Computed values

strontium ruthenium germanide (SrRuGe3) (P6_3/mmc), (10-10) face, 10.6 Å thick layer
functional: DFT (r2SCAN)
calculated band gap: 0.0 eV

intermetallic Ta5Nb2Ni6 (R-3m)
functional: HISS
calculated band gap: 0.0 eV

V2CGe (R3m)
functional: DFT (LDA)
calculated band gap: 0.0 eV
experiment: V2CGe (MAX phase, P63/mmc): band gap 0 eV (a metal, no gap)

BaCa2Br6 (P-31m), (11-20) surface, 11.0 Å film
functional: WC
calculated band gap: 4.3 eV

BaSrPdAg (F-43m), (110) surface, 13.5 Å film
functional: DFT (r2SCAN)
calculated band gap: 0.0 eV

Rb3TaSe2Po2(110) (Fmm2), 12.7 Å thick layer
functional: HSE12
calculated band gap: 2.5 eV

cubic BaNbO3
functional: DFT (PBEsol)
calculated band gap: 0.0 eV

intermetallic Co4Ag4CuRu3 (Cm)
functional: hybrid DFT (HSE06)
calculated band gap: 0.0 eV

strontium lanthanum zirconium oxide (SrLa2ZrO6) (R3)
functional: hybrid DFT (HSE06)
calculated band gap: 5.7 eV

Cs2TiBr5I (I4mm)
functional: hybrid DFT (HSE06)
calculated band gap: 2.3 eV

Cr3Fe3GeAs2(10-10) (P-62m), 15.3 Å thick layer
functional: HISS
calculated band gap: 0.0 eV

intermetallic Ca2Ir2In(100) (P4/mbm), 13.7 Å thick layer
functional: DFT (r2SCAN)
calculated band gap: 0.0 eV

Mn2FeAl3 (P4/mmm), (110) surface, 4.0 Å film
functional: PBEsol+SOC
calculated band gap: 0.0 eV

intermetallic Ta3Nb3Pt2 (R32)
functional: HSE03
calculated band gap: 0.0 eV

intermetallic Ag5Cu(010) (Amm2), 4.2 Å thick layer
functional: hybrid DFT (HSE06)
calculated band gap: 0.0 eV

intermetallic ScAu3 (Pmmn)
functional: DFT (LDA)
calculated band gap: 0.0 eV

Hf2V3Fe (P63/mmc), (10-10) surface, 13.3 Å film
functional: hybrid DFT (HSE06)
calculated band gap: 0.0 eV

niobium iridium palladium silicide (Nb2IrPdSi2) (Pmc2_1), (010) face, 14.6 Å thick layer
functional: hybrid DFT (HSE06)
calculated band gap: 0.0 eV

InAlPSb (Cc)
functional: HISS+SOC
calculated band gap: 1.9 eV

intermetallic La4PdNi(101) (P4/mcc), 7.1 Å thick layer
functional: HSE03
calculated band gap: 0.0 eV

SrHN(001) (Cmcm), 13.6 Å thick layer
functional: hybrid DFT (HSE06)
calculated band gap: 2.2 eV

intermetallic LiBaBi(100) (P4/nmm), 7.5 Å thick layer
functional: WC
calculated band gap: 0.8 eV

intermetallic La2AgSn2(100) (P4/mbm), 15.2 Å thick layer
functional: DFT (r2SCAN)
calculated band gap: 0.0 eV

intermetallic RhCu5, (010)-oriented film, ≈7 Å thick, Cu → Ag substitution at the outermost Cu sites
functional: hybrid DFT (HSE06)
calculated band gap: 0.0 eV